Simulation summary

1. InMe3 adsorbed on bare Ru(10-10), coverage 1.09 per nm², reacted: split into InCH3 (on Ru) and 2 × CH3 (on Ru), 2 In-C bonds opened: vdW-DF2 (remark: the same calculation in r2SCAN+rVV10 missed its lab check) reactive adsorption energy from the gas (negative if exothermic) -2.99 eV
2. S-adsorbed W(110) (θ = 4.7 S/nm², initially adsorbate-free surface), reaction 1/2 S2(g) → S(surface), in-plane supercell area: 0.85 nm2: rev-vdW-DF2//r2SCAN+rVV10 (remark: r2SCAN+rVV10 missed its lab check) mean reaction energy (from zero up to this coverage) -3.82 eV, mean reaction energy (from 3.5 per nm² up to this coverage) -3.50 eV
3. H interstitial in amorphous Sn-Zn-O (Sn:Zn = 1:1), S6 (155-atom structural model): DD-PBE0 + transition-state theory with r2SCAN prefactors (remark: a learned potential made the glass; the activation energy is too high, to judge by measurements on In-Ga-Zn oxides) activation energy of the defect's diffusivity (charge +1, 100 to 400 °C) 1.14 eV, log10 of the diffusivity's Arrhenius prefactor in cm²/s (charge +1, 100 to 400 °C) -1.2
4. (101)-oriented alpha-cristobalite SiO₂ with 4.9 Q3 Si-OH surface sites per nm², band of the bend of OH bonded to Ru and Si (one mode per cell) at the reacting site before the step O-Ru(C5H5)* + H2O → O-Ru(OH)* + CpH (earlier: RuCp2 binds at O-H and loses Cp as CpH), slab model with a cell area of 1.6 nm²: rev-vdW-DF2 (remark: not checked against measurements) infrared intensity (per cell, field normal to the surface) 1.2 km/mol
5. reaction CH₃OH* → CH₂OH* + H* on Ir(211) precovered with 1.6 hfac per nm², 1.82 nm² cell, hfac: hexafluoroacetylacetonate: rev-vdW-DF2 (remark: not checked against measurements) reaction energy (each species adsorbed separately) -0.49 eV
6. unpassivated germanium (100) in the p(2×2) tilted-dimer structure, surface Ge atom (bonded to 3 Ge, and to F of the adsorbate; 0.4 Å below the adsorbate-free surface's top heavy atom) beside reacted SF4 (split into F2S (on Ge) and 2 × F (on Ge)), θ = 0.78 nm⁻²: PBEsol ΔSCF on r2SCAN+rVV10 geometries (remark: its lab check passed, but had no case like this; a 3p hole stands in for the 3d one; other products may be lower) core-level Ge 3d5/2 binding energy (from the vacuum level of the adsorbate-free surface, calibrated to one measured line) 34.13 eV, core-level Ge 3d5/2 binding-energy shift (relative to the substrate's own line) 0.31 eV
7. cubic diamond (C), Pd on a lattice site (PdC), total magnetic moment 2 μB for q = 0 and 3 μB for q = -1: DFT-r2SCAN (remark: the spin is unsure; such values missed their lab check) emission width at 0 K (electron capture at charge 0) 0.19 eV, emission width at 0 K (hole capture at charge -1) 0.21 eV
8. Cl_O in amorphous In-Ga oxide (In:Ga = 1:5), site average, EF at the conduction-band edge, referenced to ½Cl₂ and ½O₂: DFT-r2SCAN (remark: a learned potential made the glass; not checked against measurements) formation energy (charge +1) 2.14 eV
9. InGaZnO₄ (amorphous, quench rate = 3 K/ps), O atom (neighbours Ga at 1.88 Å (which has 4 O), Ga at 1.92 Å (3 O), Ga at 1.96 Å (5 O); 5.45 Å from the defect) at an O vacancy holding one H (charge 0; as H on metal; the missing O was bonded to 1 In and 2 Ga; nearest metals Ga at 1.8 Å, Ga at 2.2 Å, In at 2.4 Å, In at 3.2 Å and In at 3.7 Å): LAK on r2SCAN geometries (remark: not checked against measurements; a learned potential made the glass; it may ionize in a larger cell; this form is never the stable one in HSE06) isotropic ¹⁷O hyperfine coupling -94.0 MHz, principal ¹⁷O hyperfine value (smallest in size) -84.0 MHz, principal ¹⁷O hyperfine value (middle in size) -84.0 MHz, principal ¹⁷O hyperfine value (largest in size) -116 MHz
10. α-In₂Se₃-type In₂SeTe₂ monolayer ordered Se-In-Te-In-Te upward, the polar form is the one with its fourfold metal below, lowest form kept from a search in a 1×2 cell, on the polar form's lattice, space group P1: r2SCAN+rVV10 (remark: not checked against measurements; rough, as the gap is nearly or fully closed; only roughly relaxed, and may have returned to the polar or another known form) energy relative to the polar form 1.00 meV per 5-atom cell, magnitude of the electrostatic potential step across it 0.23 V, thickness between its outer atomic planes 7.02 Å
11. reaction SiN(CH3)2* → N(CH3)2* + Si* on Sc/Si-terminated ScSi(010) (axes c < a < b): harmonic transition-state theory on RPBE//rev-vdW-DF2 log10 of the forward rate constant in s⁻¹ (200 °C) 11.0, log10 of the forward rate constant in s⁻¹ (300 °C) 11.4, log10 of the forward rate constant in s⁻¹ (400 °C) 11.7, log10 of the backward rate constant in s⁻¹ (300 °C, per site at unit coverages) 5.3
12. P at the CSL interface of Cu(111) with two graphene layers, 0.66 nm² per solute atom, 12:13 coincidence of surface unit cells, 16.1° in-plane rotation, strain in graphene of -1.5% and -1.5%: rev-vdW-DF2 (remark: the same calculation in r2SCAN missed its lab check; an idealized interface, with no sites tried inside the graphene) Rice-Wang change in the work of separation per solute atom (negative if embrittling) (solute on the Cu fracture surface) 0.00 eV